Q: What does GGA-PBEsol give for B2 plutonium monotelluride?
A: The density of states within about 0.2 eV of the Fermi level is 2.257 states/eV per atom, the mean Fermi velocity is 0.919 10⁵ m/s, the spin polarisation near the Fermi level is 93.17 %, the shear modulus (Hill average) is 40.51 GPa, the Young's modulus (Hill average) is 102.0 GPa and the elastic constant C11 is 120.9 GPa.

Task: estimate the r²SCAN result for trigonal HfTi2C2 in No. 156.
Answer: density of states within about 0.2 eV of the Fermi level 0.346 states/eV per atom

Task: estimate the HSE06 result for HfMn2As2 in I4/mmm (on the lattice of HfMn2P2).
Answer: density of states within about 0.2 eV of the Fermi level 0.383 states/eV per atom, shear modulus (Hill average) 100.5 GPa, Young's modulus (Hill average) 274.3 GPa, elastic constant C11 465.6 GPa, elastic constant C12 257.8 GPa and elastic constant C13 273.5 GPa

Q: What does vdW-DF give for Ga5As2Sb3 in R3m (-0.75% biaxial strain in the (0001) plane)?
A: The density of states within about 0.2 eV of the Fermi level is 0.044 states/eV per atom, the energy relative to the unstrained cell is 0.914 meV/atom and the mean in-plane stress, positive in tension is -0.710 GPa.

Task: estimate the GGA-PBEsol result for CoPdB2 in Pmc21.
Answer: density of states within about 0.2 eV of the Fermi level 0.568 states/eV per atom, shear modulus (Hill average) 90.60 GPa, Young's modulus (Hill average) 243.6 GPa, Poisson's ratio (Hill average) 0.344, longitudinal speed of sound in a polycrystal 6.628 km/s and transverse speed of sound in a polycrystal 3.229 km/s

Q: What does GGA-PBEsol give for tetragonal ScPt2Hg in No. 123?
A: The density of states within about 0.2 eV of the Fermi level is 0.494 states/eV per atom, the mean Fermi velocity is 4.935 10⁵ m/s, the Poisson's ratio (Hill average) is 0.373, the longitudinal speed of sound in a polycrystal is 3.893 km/s, the transverse speed of sound in a polycrystal is 1.754 km/s and the elastic Debye temperature is 229.2 K.

Task: estimate the HSE12s result for rhombohedral Sc4PtCo2Ga in No. 166.
Answer: density of states within about 0.2 eV of the Fermi level 0.405 states/eV per atom, spin polarisation near the Fermi level 10.83 % and largest spin moment on one atom 1.959 μB

Task: estimate the AM05 result for cubic Mn7Ge in No. 225.
Answer: density of states within about 0.2 eV of the Fermi level 1.490 states/eV per atom, spin polarisation near the Fermi level -19.32 % and largest spin moment on one atom 3.385 μB

Q: What does LDA give for cubic ScNi2 in No. 227 (under uniaxial strain of -2% in the [001] direction)?
A: The density of states within about 0.2 eV of the Fermi level is 0.712 states/eV per atom.

Q: What does HSE06 give for tetragonal Pt5CdSi in No. 123?
A: The density of states within about 0.2 eV of the Fermi level is 0.451 states/eV per atom, the shear modulus (Hill average) is 66.43 GPa, the Young's modulus (Hill average) is 180.3 GPa, the elastic constant C11 is 280.7 GPa, the elastic constant C12 is 218.2 GPa and the elastic constant C13 is 154.3 GPa.

Task: estimate the BEEF-vdW result for rhombohedral Sc4IrAu2Zn in No. 166 (at the lattice parameters of Sc4IrCu2Zn).
Answer: density of states within about 0.2 eV of the Fermi level 0.753 states/eV per atom

Q: What does vdW-DF2 give for orthorhombic Ti2V4Pd3 in No. 42?
A: The density of states within about 0.2 eV of the Fermi level is 1.554 states/eV per atom.

Task: estimate the LDA result for tetragonal Pb2CdSSe2 in No. 107 (-1.6% biaxial strain parallel to (001)).
Answer: density of states within about 0.2 eV of the Fermi level 0.069 states/eV per atom

Q: What does r2SCAN-L give for orthorhombic Hf3InC in No. 63?
A: The density of states within about 0.2 eV of the Fermi level is 0.520 states/eV per atom.

Task: estimate the r²SCAN result for orthorhombic LaZnGa in No. 46.
Answer: density of states within about 0.2 eV of the Fermi level 0.378 states/eV per atom and energy relative to the Imm2 structure 7.45 meV/atom

Task: estimate the r²SCAN result for trigonal Hf3Ti3CN2 in No. 157.
Answer: density of states within about 0.2 eV of the Fermi level 0.905 states/eV per atom

Task: estimate the HSE12s result for Pt3In in I4/mmm.
Answer: density of states within about 0.2 eV of the Fermi level 0.562 states/eV per atom, mean Fermi velocity 5.242 10⁵ m/s, shear modulus (Hill average) 48.56 GPa, Young's modulus (Hill average) 135.4 GPa, elastic constant C11 259.8 GPa and elastic constant C12 166.7 GPa

Task: estimate the HSE06 result for rhombohedral MnCr2GeSe6 in No. 146.
Answer: density of states within about 0.2 eV of the Fermi level 0.192 states/eV per atom, spin polarisation near the Fermi level 18.99 % and largest spin moment on one atom 4.395 μB

Task: estimate the LDA result for orthorhombic Cu5Ni3 in No. 65.
Answer: density of states within about 0.2 eV of the Fermi level 0.935 states/eV per atom

Q: What does HSE06 give for orthorhombic LaZn4Ga2 in No. 65?
A: The density of states within about 0.2 eV of the Fermi level is 0.288 states/eV per atom, the shear modulus (Hill average) is 41.94 GPa, the Young's modulus (Hill average) is 105.5 GPa, the Poisson's ratio (Hill average) is 0.258, the longitudinal speed of sound in a polycrystal is 4.308 km/s and the transverse speed of sound in a polycrystal is 2.460 km/s.

Task: estimate the r2SCAN+rVV10 result for tetragonal BaNiPdP4 in No. 119 (under uniaxial strain of -1.5% in the [100] direction).
Answer: density of states within about 0.2 eV of the Fermi level 0.322 states/eV per atom, energy relative to the unstrained cell -0.426 meV/atom and uniaxial stress, positive in tension 0.017 GPa

Q: What does MS-B86bl give for tetragonal PdPtSi in No. 129?
A: The density of states within about 0.2 eV of the Fermi level is 0.270 states/eV per atom.

Task: estimate the mBEEF result for tetragonal Pt5Sn2 in No. 123.
Answer: density of states within about 0.2 eV of the Fermi level 0.187 states/eV per atom

Task: estimate the HSE06 result for cubic Cd6SnSiNF in No. 216 (remark: doubtful).
Answer: density of states within about 0.2 eV of the Fermi level 0.268 states/eV per atom